Relaxed structures from a DFT study of these cases:
- interstitial F in TiTaN2 (I41/amd)
- a neutral N vacancy in TiTaN2 (I41/amd)
- F trapped at a vacancy of N in TiTaN2 (I41/amd)
- a neutral Ta vacancy in TiTaN2 (I41/amd); reconstructed, with one Ti atom moved from its own site to a site of Ta
- F trapped at a vacancy of Ta in TiTaN2 (I41/amd)
- a neutral Ti vacancy in TiTaN2 (I41/amd)
- F trapped at a vacancy of Ti in TiTaN2 (I41/amd)
- F migration by the interstitial mechanism in TiTaN2 (I41/amd)

They can include metastable forms, forms that only their symmetry keeps from distorting, and reference structures, such as a clean host or a free molecule. Many lattices were held, and may come from another functional. Learned potentials proposed many of the starting structures, and made any amorphous part.

A perfect crystal (TiTaN2), loosely relaxed in PBEsol with the lattice free:
{"group": "I4_1/amd", "origin": 2, "cell": {"a": 4.298, "c": 8.603}, "sites": [["N", "8e", 0, 0.25, 0.1217], ["Ta", "4b", 0, 0.25, 0.375], ["Ti", "4a", 0, 0.25, 0.875]]}

A perfect crystal (TiTaN2), loosely relaxed in RPBE with the lattice free:
{"group": "I4_1/amd", "origin": 2, "cell": {"a": 4.362, "c": 8.738}, "sites": [["N", "8e", 0, 0.25, 0.1222], ["Ta", "4b", 0, 0.25, 0.375], ["Ti", "4a", 0, 0.25, 0.875]]}

A perfect crystal (TiTaN2), loosely relaxed in r2SCAN+rVV10 with the lattice free:
{"group": "I4_1/amd", "origin": 2, "cell": {"a": 4.318, "c": 8.648}, "sites": [["N", "8e", 0, 0.25, 0.1218], ["Ta", "4b", 0, 0.25, 0.375], ["Ti", "4a", 0, 0.25, 0.875]]}

A perfect crystal (TiTaN2), loosely relaxed in r2SCAN with the lattice free:
{"group": "I4_1/amd", "origin": 2, "cell": {"a": 4.327, "c": 8.666}, "sites": [["N", "8e", 0, 0.25, 0.1221], ["Ta", "4b", 0, 0.25, 0.375], ["Ti", "4a", 0, 0.25, 0.875]]}

A supercell (1 F, 64 N, 32 Ta and 32 Ti atoms), relaxed in r2SCAN:
129
Lattice="-8.6537 -8.6537 0 8.6537 -8.6537 0 0 -8.6537 8.6664" pbc="T T T"
N 0.012 -15.133 0.015
Ta -2.14 -14.887 0.029
N 2.137 -12.99 0.007
Ta -6.534 -10.807 0.039
Ta -2.131 -10.812 0.026
Ti -8.387 -8.661 0.01
Ti 4.126 -8.648 0.035
N -0.013 -6.486 0.028
Ti 0.049 -4.306 0.002
Ta -2.177 -2.35 0.028
N -0.072 -2.134 -0.001
Ti -4.319 -13.032 0.054
N -0.006 -10.825 0.054
N -4.351 -6.493 0.085
Ta 2.162 -6.423 0.07
N 4.196 -11.038 0.157
F 6.954 -8.266 0.397
Ta -2.142 -13.003 2.124
N 0.019 -12.988 2.144
N 4.311 -13.026 2.138
N 6.514 -10.782 2.139
N 4.354 -8.68 2.104
N -4.298 -8.623 2.051
Ta 2.144 -4.397 2.091
N 0.032 -17.304 2.154
N -2.179 -15.154 2.175
Ti -0.03 -15.154 2.183
Ti 4.334 -15.157 2.212
N 2.155 -15.136 2.153
N -4.326 -12.952 2.172
Ta 6.453 -12.983 2.217
Ta 2.176 -12.943 2.207
N -6.472 -10.869 2.213
Ti 4.34 -10.87 2.203
Ti -8.601 -10.794 2.162
Ti -4.338 -10.759 2.196
N -2.189 -10.83 2.178
Ti -0.038 -10.832 2.179
N 2.141 -10.805 2.172
Ta -6.447 -8.671 2.156
Ta -2.17 -8.655 2.164
Ta 2.142 -8.676 2.15
N -0.01 -8.648 2.15
N -2.139 -6.492 2.161
Ti 4.326 -6.488 2.152
Ti 0.072 -6.447 2.153
N -0.028 -4.304 2.155
N 2.198 -6.541 2.256
Ta -2.14 -17.291 2.43
Ta -4.395 -8.728 4.215
N 0.014 -19.493 4.325
Ti 2.195 -19.44 4.336
Ta -4.285 -17.254 4.298
Ta -0.039 -17.305 4.328
Ti -2.155 -15.234 4.285
N 4.331 -15.188 4.28
N -4.338 -15.115 4.335
N 0.019 -15.113 4.33
Ti 2.198 -15.121 4.313
Ti 6.463 -15.08 4.345
N -6.492 -12.973 4.321
Ta -4.338 -12.966 4.343
N -2.165 -13.03 4.316
Ta 0.003 -12.927 4.34
Ti 2.131 -10.866 4.327
Ti -2.15 -10.839 4.266
N -0.009 -10.79 4.283
N 4.307 -10.797 4.307
Ti 6.488 -10.798 4.276
N 2.201 -8.672 4.347
N -2.181 -8.633 4.29
N -0.042 -6.53 4.275
Ta 0.005 -4.383 4.348
N 2.106 -17.275 4.351
N 2.18 -13 4.381
Ta 4.358 -12.995 4.351
N 6.51 -12.93 4.379
N -4.301 -10.844 4.407
Ta 0.025 -8.666 4.365
Ti 2.113 -6.486 4.364
N -2.18 -17.367 4.529
N 4.137 -17.153 6.298
N -2.049 -11.004 6.335
Ti -2.168 -8.638 6.301
N -2.142 -15.132 6.406
Ta 4.29 -15.059 6.426
N 0.008 -21.605 6.533
Ti 2.155 -21.613 6.51
N -2.179 -19.459 6.486
Ta 0.001 -19.45 6.522
N 2.24 -19.502 6.451
Ti 2.117 -17.399 6.522
N -4.337 -17.345 6.491
N -0.009 -17.306 6.511
Ta -0.013 -15.164 6.521
N 6.474 -15.207 6.521
Ta -8.632 -15.122 6.472
N -6.443 -15.113 6.454
N 2.133 -15.144 6.508
Ti -2.187 -13.063 6.474
N -0.002 -13.005 6.524
Ti 2.17 -12.959 6.486
Ti 6.515 -13.036 6.471
N -4.333 -12.916 6.501
Ta 4.298 -10.873 6.455
Ta 0.048 -10.828 6.471
N 2.185 -10.783 6.489
Ti 2.095 -8.605 6.502
Ti -2.143 -17.221 6.554
Ta -4.27 -15.159 6.551
N 4.341 -12.951 6.561
N -0.075 -8.656 6.577
Ta 4.459 -19.318 6.651
N 5.629 -18.096 7.821
N -2.19 -21.502 8.584
Ta 2.111 -19.453 8.621
N -6.362 -17.328 8.614
N -2.152 -17.327 8.648
Ti 0.032 -17.314 8.638
N 2.103 -17.252 8.632
Ti -4.323 -17.221 8.643
Ta -6.498 -15.169 8.616
Ta -2.194 -15.159 8.615
N 4.361 -15.209 8.634
Ti -4.346 -13.086 8.592
N 2.198 -12.934 8.584
Ti -0.025 -21.647 8.661
N -4.325 -19.455 8.66
N -2.148 -13.054 8.659

A supercell (1 F, 64 N, 32 Ta and 32 Ti atoms), relaxed in r2SCAN:
129
Lattice="-8.6537 -8.6537 0 8.6537 -8.6537 0 0 -8.6537 8.6664" pbc="T T T"
N 0.03 -15.127 -0.001
N -4.326 -10.814 0.028
Ta -2.162 -10.84 0.014
N -0.024 -10.795 0.036
Ti -8.592 -8.667 0.043
N -0.004 -6.483 0.034
Ta 2.163 -6.534 0.044
Ti -4.375 -4.411 0.035
Ti 4.348 -4.373 0.013
Ti -0.01 -4.283 0.008
N 0.011 -2.142 0
Ta -2.138 -15.06 0.073
N 4.241 -10.982 0.107
Ta 2.129 -10.877 0.061
N -4.305 -6.508 0.055
Ta -2.114 -2.282 0.078
Ti 4.135 -8.565 0.156
N 6.761 -8.467 0.234
N -4.269 -8.68 2.048
Ti -4.313 -15.132 2.143
Ta -2.169 -13.006 2.13
Ta 2.166 -12.948 2.133
Ti 8.591 -10.825 2.147
Ta 2.137 -8.605 2.111
Ti 0.026 -6.49 2.144
N 0.007 -4.335 2.147
N 0.075 -17.307 2.164
N -2.173 -15.15 2.235
Ti -0.03 -15.134 2.178
N 2.141 -15.14 2.169
N -4.329 -12.957 2.158
N -0.005 -12.984 2.153
N 4.332 -13.015 2.169
Ta 6.496 -12.927 2.155
N -6.518 -10.836 2.175
Ti -4.339 -10.799 2.193
N -2.151 -10.825 2.178
Ti 0.043 -10.846 2.17
N 2.183 -10.771 2.225
Ti 4.327 -10.841 2.199
N 6.456 -10.762 2.21
Ta -6.408 -8.679 2.181
N -0.022 -8.66 2.163
N 4.347 -8.653 2.174
Ta -2.169 -8.649 2.179
Ti -4.35 -6.544 2.183
N -2.159 -6.47 2.169
N 2.185 -6.469 2.237
Ta 2.167 -4.34 2.158
Ta -2.108 -17.282 2.27
Ta -4.396 -8.612 4.223
Ti -2.145 -19.456 4.308
N 0.027 -19.495 4.313
Ta -0.082 -17.338 4.329
N 2.083 -17.31 4.34
Ti -2.157 -15.183 4.324
N -4.341 -15.126 4.326
N 0.012 -15.145 4.334
Ti 2.194 -15.146 4.32
N 4.349 -15.139 4.278
N -6.494 -12.984 4.349
N -2.163 -13.009 4.327
N 2.16 -12.989 4.349
N 6.483 -12.963 4.347
Ta 8.645 -12.995 4.345
N -4.308 -10.756 4.29
Ti -2.18 -10.844 4.3
N -0.021 -10.775 4.289
Ti 2.129 -10.843 4.325
N 4.32 -10.825 4.321
N -2.192 -8.656 4.323
N 2.182 -8.655 4.336
Ta 4.333 -8.656 4.325
N -0.016 -6.471 4.255
N -2.218 -17.325 4.444
Ti 6.499 -15.139 4.354
Ta -0.004 -12.952 4.361
Ta 4.317 -13 4.362
Ta -4.322 -12.927 4.356
Ti -6.44 -10.823 4.355
Ta 0.021 -8.609 4.385
Ti 2.127 -6.483 4.356
N 4.066 -17.136 6.273
Ti -1.985 -8.564 6.332
Ti 2.096 -17.316 6.447
N -2.185 -15.159 6.442
Ta 4.299 -15.07 6.441
N -2.078 -10.982 6.39
Ta -4.374 -10.93 6.421
N 2.18 -10.799 6.447
Ta -0.006 -6.524 6.447
N -0.007 -21.643 6.52
Ti 2.176 -21.595 6.478
N -2.169 -19.467 6.472
Ta -0.001 -19.46 6.513
N 2.155 -19.451 6.514
N -4.345 -17.313 6.519
N -0.032 -17.301 6.528
Ti -2.135 -17.247 6.508
N 6.467 -15.161 6.531
N -6.491 -15.143 6.471
Ta -4.331 -15.132 6.523
Ta -0.024 -15.145 6.524
N 2.133 -15.126 6.494
Ti -2.13 -13.065 6.467
N 0.019 -13.006 6.546
Ti 6.471 -13.028 6.483
Ti 2.175 -12.944 6.524
Ta 0.03 -10.867 6.462
Ta 4.317 -10.841 6.486
Ti 2.106 -8.673 6.513
N -4.304 -13.006 6.556
N 4.324 -12.938 6.557
N 0.03 -8.699 6.589
F 5.418 -18.16 7.592
N 2.136 -21.659 8.61
N -2.161 -21.586 8.601
N 2.13 -17.365 8.571
N -6.463 -17.297 8.647
N -2.145 -17.316 8.649
N 4.348 -15.162 8.643
Ta -6.464 -15.135 8.648
Ta -2.162 -15.136 8.635
N -2.19 -13.008 8.62
Ta 2.166 -10.808 8.634
Ti -0.016 -21.603 8.655
Ti -4.357 -17.25 8.655
Ti 0.062 -17.315 8.659
N 2.172 -12.995 8.653

A supercell (1 F, 64 N, 32 Ta and 32 Ti atoms), relaxed in r2SCAN:
129
Lattice="-8.6537 -8.6537 0 8.6537 -8.6537 0 0 -8.6537 8.6664" pbc="T T T"
Ta 2.145 -15.109 0.045
Ti -0.014 -13.003 0.026
N -4.332 -10.798 0.011
Ta -2.162 -10.819 0.025
N 0.007 -10.803 0.02
N 4.333 -10.815 0.009
Ti 0.011 -8.614 0.006
Ti 4.298 -8.63 0.034
N 6.45 -8.646 0.034
N -4.326 -6.497 0.039
N 0.023 -6.473 0.021
Ta 2.199 -6.501 0.048
Ti 0.019 -4.333 0.007
Ta -2.168 -2.187 -0.001
N -0.002 -2.18 0.021
Ta -2.174 -15.118 0.053
Ta -6.504 -10.766 0.057
Ti 0.048 -17.305 0.249
Ti 0.019 -15.134 2.128
Ta -2.126 -12.972 2.12
N 4.324 -12.966 2.132
Ti -4.325 -10.808 2.131
N 2.166 -10.796 2.14
Ta -6.475 -8.703 2.085
Ta -2.16 -8.655 2.124
N 0.007 -8.663 2.072
N 4.301 -8.684 2.108
Ta 2.177 -8.56 2.088
Ti 0.041 -6.455 2.102
Ta 2.166 -4.375 2.139
Ta -2.216 -17.302 2.223
N -0.013 -17.286 2.232
N 2.165 -15.184 2.215
N -2.155 -15.14 2.21
Ti 4.314 -15.107 2.169
N -4.308 -12.989 2.153
N 0.027 -12.992 2.153
Ta 2.172 -12.995 2.176
Ta 6.474 -12.97 2.19
N -6.467 -10.863 2.24
Ti -0.011 -10.851 2.176
Ti -8.601 -10.8 2.159
N -2.168 -10.816 2.221
Ti 4.347 -10.829 2.196
N 6.526 -10.804 2.173
N -4.32 -8.637 2.173
N -2.16 -6.487 2.152
Ti 4.314 -6.518 2.165
N -0.007 -4.301 2.155
N 2.174 -6.464 2.302
N 2.33 -8.823 4.174
Ta 0.009 -8.67 4.151
N -0.132 -6.382 4.168
Ta 0.041 -21.585 4.349
N -0.004 -19.458 4.293
Ta -4.225 -17.264 4.265
Ta 0.015 -17.327 4.316
N 2.184 -17.27 4.315
N 4.343 -15.175 4.278
N -4.385 -15.136 4.325
Ti -2.164 -15.144 4.303
N 0.032 -15.133 4.332
Ti 2.239 -15.079 4.288
Ti 6.452 -15.131 4.343
N -6.478 -13.026 4.348
N -2.171 -12.991 4.339
Ta 4.331 -12.995 4.347
Ta -0.014 -12.931 4.326
Ti 2.201 -10.878 4.274
N -4.327 -10.841 4.265
N 0.03 -10.766 4.324
N 4.357 -10.812 4.325
Ti 6.498 -10.802 4.288
N -2.11 -8.65 4.347
Ti 2.147 -19.456 4.365
N -2.091 -17.298 4.417
Ta -4.331 -12.999 4.351
N 2.158 -12.991 4.38
N 6.508 -12.95 4.355
Ti -2.153 -10.834 4.379
Ta -4.299 -8.69 4.398
Ti 2.008 -6.68 4.528
N 0.87 -7.883 5.743
N -2.133 -15.125 6.422
Ta -4.324 -10.767 6.448
Ta -0.022 -23.589 6.457
Ti 2.247 -21.507 6.498
N -2.136 -19.467 6.472
Ta 0.006 -19.453 6.485
N 2.166 -19.422 6.465
Ti -6.275 -17.41 6.48
Ti 2.202 -17.354 6.501
N -4.253 -17.321 6.489
Ti -2.172 -17.277 6.524
N 0.024 -17.288 6.517
Ti 6.242 -17.321 6.468
N 6.535 -15.194 6.504
Ta -4.254 -15.124 6.51
Ta -0.024 -15.143 6.539
N 2.165 -15.142 6.485
Ta 4.358 -15.122 6.452
N 0.016 -13.079 6.517
Ti -2.152 -12.96 6.521
N 4.314 -13.001 6.531
Ti 6.483 -13.011 6.457
N -4.281 -12.942 6.528
Ti 2.151 -12.924 6.522
Ta 0.001 -11.041 6.49
Ta 4.38 -10.873 6.501
N -2.165 -10.821 6.488
N 2.167 -10.794 6.482
N 0.034 -21.532 6.562
N 4.237 -17.259 6.588
N -6.358 -14.889 6.618
F -0.48 -9.04 6.996
N -6.495 -17.258 8.536
N -0.005 -23.836 8.61
N -2.16 -21.614 8.594
Ta 2.176 -19.48 8.642
N -2.167 -17.32 8.628
N 2.147 -17.32 8.595
Ta -2.154 -15.163 8.621
Ti -4.313 -13.011 8.645
N 2.181 -12.962 8.638
Ti -4.306 -21.6 8.66
N 2.166 -21.612 8.653
Ti -4.342 -17.291 8.66
N 4.34 -15.121 8.665
N -2.148 -13.004 8.662

A supercell (63 N, 32 Ta and 32 Ti atoms), relaxed in r2SCAN:
127
Lattice="-8.6537 -8.6537 0 8.6537 -8.6537 0 0 -8.6537 8.6664" pbc="T T T"
Ti -4.284 -12.977 0.029
Ti 4.281 -12.936 0.003
N -4.39 -10.816 0.014
Ta -2.173 -10.813 0.004
N 0.008 -10.818 0.001
Ta 2.191 -10.822 0.002
N 4.421 -10.825 0.03
N -2.147 -8.692 0.017
N 2.158 -8.685 0.015
N -4.317 -6.471 0.015
N 4.32 -6.514 0.008
N 0.001 -6.434 0.043
Ta -2.011 -2.167 0.011
Ta 2.025 -2.165 0.01
Ti 0.002 -0.085 0.007
Ta -2.165 -15.064 0.07
Ta 2.167 -15.073 0.064
Ti -0.002 -13.007 0.067
Ti -0.017 -15.091 2.144
Ta -2.185 -13.065 2.131
N -4.365 -12.957 2.137
Ta 2.2 -13.048 2.124
Ti 4.273 -10.83 2.11
Ta -6.536 -8.713 2.109
N -0.013 -8.66 2.066
Ta 6.54 -8.715 2.102
N -4.36 -8.635 2.121
Ta -2.109 -4.253 2.125
Ta 2.102 -4.257 2.136
Ti 0.004 -2.168 2.095
N 0.003 -17.274 2.188
N -2.143 -15.227 2.242
N 2.13 -15.211 2.235
Ti -4.273 -15.122 2.164
Ti 4.278 -15.13 2.163
N 4.371 -12.979 2.168
N 0.006 -12.921 2.151
N -2.136 -10.863 2.171
N -6.449 -10.811 2.224
Ti -4.272 -10.789 2.152
N 2.139 -10.842 2.178
N 6.455 -10.806 2.227
Ti 0.001 -10.74 2.193
N 4.348 -8.654 2.151
Ta -2.187 -8.647 2.23
Ta 2.166 -8.631 2.226
Ti 0.012 -6.581 2.203
N -2.17 -6.46 2.15
N 2.186 -6.449 2.155
N -0.002 -4.378 2.186
N 0 -19.414 4.25
N -2.177 -17.327 4.33
N 2.182 -17.316 4.329
N 4.33 -15.176 4.287
N -4.324 -15.119 4.296
Ti -2.173 -15.137 4.341
N 0.005 -15.135 4.304
Ti 2.185 -15.117 4.34
N -6.479 -13.026 4.323
Ta -4.306 -12.977 4.315
Ta 0.003 -13.003 4.296
N 6.49 -13.028 4.306
N 2.155 -12.939 4.347
N -4.34 -10.836 4.333
Ti 2.162 -10.755 4.294
N 4.334 -10.807 4.298
Ti -2.166 -10.732 4.277
Ta -4.271 -8.691 4.306
Ta 0.014 -8.686 4.27
Ti -2.183 -6.518 4.312
N 0.001 -6.478 4.315
Ti 2.179 -6.55 4.302
Ta 0.008 -21.586 4.404
Ti -2.129 -19.53 4.376
Ti 2.127 -19.506 4.362
Ta -4.358 -17.266 4.357
Ta -0.005 -17.261 4.4
Ta 4.314 -13 4.381
N -2.151 -12.947 4.357
N -0.002 -10.846 4.372
N 2.146 -8.655 4.42
N -2.118 -8.62 4.431
N -2.162 -15.073 6.439
N 2.155 -15.118 6.448
Ti -6.511 -12.971 6.449
Ti 6.477 -12.981 6.434
Ta 0.011 -19.567 6.452
N -2.144 -19.436 6.496
N 2.153 -19.44 6.482
N -4.321 -17.352 6.537
N -0.005 -17.389 6.532
Ti -6.485 -17.345 6.534
Ti 2.156 -17.251 6.513
N 4.331 -17.276 6.501
Ti -2.161 -17.228 6.513
N -6.482 -15.15 6.498
Ta -4.319 -15.192 6.489
Ta -0.009 -15.187 6.505
N 6.494 -15.163 6.508
Ta -8.645 -15.108 6.473
Ta 4.325 -15.089 6.47
N -4.32 -12.997 6.509
N 0.013 -13.002 6.489
Ti 2.172 -12.985 6.538
N -2.189 -10.837 6.453
N 2.186 -10.833 6.462
Ta 4.351 -10.845 6.502
N 0.004 -8.621 6.486
N -0.02 -21.666 6.6
Ta 4.297 -19.461 6.551
N 4.326 -12.962 6.573
Ti -2.135 -12.94 6.566
Ta 0.002 -10.8 6.639
Ti -2.157 -8.729 6.551
N -2.142 -21.586 8.594
N 2.138 -21.599 8.593
Ti 4.296 -17.365 8.644
N -6.468 -17.263 8.629
Ti 0.015 -17.262 8.595
N 6.465 -17.26 8.632
Ta -2.145 -15.211 8.614
Ta 2.149 -15.194 8.628
N 0 -23.845 8.663
Ti -4.303 -17.305 8.655
N -2.189 -13.02 8.652
N 2.193 -13.012 8.653
Ti 0.004 -12.881 8.652

A supercell (1 F, 63 N, 32 Ta and 32 Ti atoms), relaxed in r2SCAN:
128
Lattice="-8.6537 -8.6537 0 8.6537 -8.6537 0 0 -8.6537 8.6664" pbc="T T T"
N 0.005 -15.041 0.034
Ti 0.01 -12.972 0.002
N -4.245 -10.815 0.011
Ta -2.16 -10.821 0.032
Ta 2.111 -10.818 0.031
N 4.201 -10.82 0.048
Ti 0.01 -8.659 0.005
N 0.005 -6.595 0.037
N -4.323 -6.458 0.021
N 4.331 -6.525 0.019
Ta -2.164 -6.443 0.001
N 2.121 -4.262 0
N 0.015 -17.384 2.071
N -4.306 -12.957 2.097
Ta -2.15 -12.939 2.135
Ta 2.134 -12.92 2.114
N -6.531 -10.816 2.127
Ti 0.02 -10.822 2.082
Ti 4.374 -10.815 2.146
N 6.528 -10.822 2.147
N -4.308 -8.687 2.103
Ta -2.152 -8.692 2.131
Ta 2.132 -8.715 2.112
N 0.018 -4.252 2.071
Ta -2.157 -17.272 2.165
Ta 2.18 -17.263 2.196
Ti -0.009 -15.218 2.172
Ti -4.333 -15.092 2.176
N -2.171 -15.099 2.18
N 2.154 -15.082 2.17
Ta -6.472 -13.022 2.197
N -0.008 -13.006 2.172
N 4.312 -13.002 2.157
Ti -4.348 -10.827 2.211
N -2.164 -10.815 2.231
N 2.192 -10.817 2.236
N -0.01 -8.633 2.177
N 4.31 -8.633 2.158
Ti -4.333 -6.544 2.172
N -2.172 -6.539 2.186
N 2.155 -6.55 2.169
Ti -0.01 -6.42 2.171
Ta -2.154 -4.372 2.165
Ti -0.015 -19.471 2.401
N 0.018 -10.816 4.163
N -2.136 -17.328 4.35
Ta 0.006 -17.27 4.283
Ta 4.287 -17.273 4.289
N -4.324 -15.165 4.301
Ti -2.168 -15.184 4.308
Ti 2.179 -15.224 4.305
Ti -6.476 -15.068 4.305
N 0.005 -15.112 4.319
N 4.327 -15.124 4.297
Ti 6.481 -15.104 4.315
Ta -4.368 -13.008 4.283
N -2.19 -12.995 4.346
N 2.17 -13.007 4.327
N 6.514 -12.955 4.348
Ti -6.475 -10.822 4.281
N -4.296 -10.813 4.346
N 4.287 -10.823 4.259
Ti 6.445 -10.813 4.311
N -2.186 -8.645 4.342
N 2.175 -8.632 4.323
N 0.004 -6.523 4.317
Ta 0.003 -4.365 4.284
N -0.009 -19.471 4.379
N 2.141 -17.358 4.393
Ta -4.294 -17.314 4.373
Ta -0.012 -12.959 4.381
Ta 4.357 -12.983 4.374
N -6.515 -12.936 4.395
Ti -2.097 -10.822 4.37
Ti 2.125 -10.82 4.394
Ta -0.006 -8.675 4.387
Ta -0.012 -10.818 6.25
Ta 4.344 -10.814 6.428
N -0.019 -21.651 6.495
Ti 2.164 -21.618 6.517
N -2.146 -19.473 6.48
Ta 0.021 -19.474 6.488
N 2.181 -19.472 6.476
Ta 4.341 -19.475 6.526
Ti -6.507 -17.263 6.505
Ti -2.215 -17.31 6.47
N -0.018 -17.295 6.496
Ti 2.165 -17.327 6.515
N 4.343 -17.301 6.487
Ti 6.537 -17.266 6.52
Ta -4.329 -15.161 6.488
N -2.165 -15.168 6.465
N 2.161 -15.182 6.45
N -6.49 -15.109 6.45
Ta 0.001 -15.105 6.507
Ta 4.323 -15.129 6.484
N 6.491 -15.123 6.464
N -4.31 -12.992 6.483
Ti -2.114 -13.025 6.523
Ti 2.153 -13.028 6.51
Ti 6.439 -12.981 6.468
N -2.144 -10.819 6.499
N 2.143 -10.819 6.516
Ta 0.004 -6.532 6.505
N -4.357 -17.32 6.552
N 4.3 -12.965 6.552
N 0.02 -12.922 6.581
N 0.018 -8.715 6.584
N -2.167 -21.658 8.613
N 2.188 -21.661 8.619
Ta -6.249 -19.474 8.645
Ta 6.247 -19.469 8.649
N 6.542 -17.367 8.649
N -2.168 -17.288 8.613
N 2.188 -17.283 8.618
Ti 4.377 -17.337 8.64
Ta 2.171 -15.085 8.649
Ti -4.279 -12.956 8.638
F -0.017 -10.819 8.648
Ti -0.004 -25.708 8.65
N -0.024 -19.468 8.653
N -6.531 -17.377 8.664
Ti -4.352 -17.257 8.651
Ta -6.483 -15.206 8.652
Ta 6.49 -15.194 8.664
Ti -0.008 -13.235 8.65
Ti 4.302 -13.029 8.65
N -2.114 -12.921 8.651

A supercell (64 N, 31 Ta and 32 Ti atoms), relaxed in r2SCAN:
127
Lattice="-8.6537 -8.6537 0 8.6537 -8.6537 0 0 -8.6537 8.6664" pbc="T T T"
N 0.003 -15.095 0.016
N -4.381 -10.837 0.034
N -0.04 -10.778 0.007
N 4.353 -10.797 0.002
Ti -4.265 -8.668 0.009
Ti 4.268 -8.657 0.014
Ti 0.026 -8.65 0.006
Ta 6.559 -6.568 0.001
N -4.353 -6.489 0.007
N 4.392 -6.521 0.004
Ta -2.163 -6.411 0.05
Ti -4.289 -4.29 0.002
N 0 -2.219 0.005
Ti -2.083 -2.099 0.003
Ta 2.136 -10.886 0.071
Ta 2.215 -6.462 0.059
Ta -2.086 -17.296 2.085
Ta 2.069 -17.314 2.138
Ti 0.002 -15.231 2.087
N -4.321 -12.968 2.113
N -0.013 -13.013 2.141
Ta 2.15 -12.895 2.129
Ti 4.289 -10.845 2.112
N -0.006 -8.65 2.108
N -4.396 -8.637 2.108
Ta -2.16 -4.368 2.075
Ti -0.021 -2.101 2.056
N -0.009 -17.321 2.165
N -2.182 -15.116 2.188
N 2.18 -15.114 2.171
N 4.321 -12.985 2.176
Ta -2.175 -12.935 2.189
N -6.484 -10.85 2.179
Ti -4.256 -10.807 2.2
N -2.091 -10.819 2.164
Ti 0.057 -10.815 2.198
N 6.473 -10.825 2.171
N 2.17 -10.741 2.229
Ta -2.215 -8.708 2.183
N 4.382 -8.656 2.161
Ta 2.208 -8.621 2.167
Ti -4.252 -6.467 2.173
N -2.135 -6.549 2.217
Ti -0.031 -6.479 2.196
N 2.097 -6.519 2.221
Ti 4.247 -6.475 2.152
Ta 2.186 -4.397 2.158
N 0.014 -4.293 2.167
N -0.018 -19.425 4.24
N 0.002 -15.178 4.226
N -2.17 -17.31 4.313
N 2.194 -17.308 4.311
N 4.29 -15.182 4.292
Ti -6.447 -15.139 4.309
N -4.294 -15.113 4.279
Ti 6.451 -15.125 4.31
N 2.169 -12.973 4.333
N 6.5 -12.983 4.305
Ta -4.315 -12.949 4.307
N -4.361 -10.809 4.323
Ti -2.201 -10.815 4.279
N -0.006 -10.847 4.347
Ti 2.188 -10.832 4.308
N 4.34 -10.828 4.289
Ta -4.252 -8.674 4.279
Ta 0 -8.658 4.286
N 0.002 -6.46 4.346
Ta 0.003 -21.561 4.41
Ti -2.17 -19.484 4.393
Ti 2.135 -19.473 4.367
Ta -4.351 -17.285 4.37
Ta 0 -17.299 4.395
Ti -2.133 -15.134 4.362
Ti 2.134 -15.137 4.374
N -6.486 -12.986 4.354
N -2.158 -12.972 4.399
Ta -0.001 -13.046 4.366
Ta 4.339 -13.025 4.399
N 2.144 -8.658 4.386
N -2.122 -8.646 4.41
Ti 2.155 -17.288 6.43
Ta -0.011 -15.102 6.43
Ti -2.182 -21.594 6.48
Ti 2.125 -21.562 6.491
N -2.104 -19.467 6.502
Ta 0.058 -19.527 6.451
Ta -4.28 -19.423 6.488
N 2.19 -19.42 6.533
Ti -2.22 -17.344 6.473
N 4.353 -17.292 6.5
Ta -4.284 -15.192 6.462
N -2.147 -15.165 6.512
N 2.137 -15.179 6.53
N -6.481 -15.125 6.46
Ta 4.29 -15.091 6.471
N 6.475 -15.131 6.471
Ti 2.197 -13.054 6.487
N -4.335 -13.012 6.503
N 0.017 -12.923 6.538
Ta -4.33 -10.835 6.509
N -2.177 -10.812 6.478
N 2.165 -10.839 6.467
N 0.007 -8.661 6.517
Ta -0.006 -6.601 6.535
N -0.028 -21.71 6.565
Ti -6.543 -17.309 6.571
N -4.383 -17.308 6.564
N -0.021 -17.315 6.564
Ti 6.554 -17.299 6.617
Ti -2.155 -12.996 6.558
N 4.334 -12.921 6.563
Ta -0.03 -10.718 6.554
N 2.202 -21.712 8.613
Ti 0.059 -21.559 8.645
N 2.141 -17.329 8.63
N -2.185 -12.874 8.608
N 2.118 -12.931 8.639
N -2.149 -21.66 8.659
Ta -2.223 -19.466 8.662
Ta -6.532 -19.378 8.658
N -6.466 -17.298 8.66
N -2.122 -17.267 8.651
N 6.447 -17.342 8.654
Ta -6.552 -15.223 8.656
N 0.026 -15.172 8.664
Ti -0.08 -13.036 8.655
Ti 4.299 -13.035 8.651
